Computed values

According to DFT-PBEsol, zinc-blende BP (space group F-43m) (-2% uniaxial strain along [111]) has a theoretical band gap of 0.9 eV. Experiment gives unstrained BP (F-43m) a band gap of 2.1 eV (indirect).
At the optB88-vdW level, D022 TaGa<sub>3</sub> shows a theoretical band gap of 0.0 eV.